DFT results

trigonal Ni3Mg2LiH9 in P-3m1, trigonal
functional: RPA@r2SCAN
mixing enthalpy with respect to Pm-3m LiNiH3 and Pm-3m MgNiH3: -30.93 meV per atom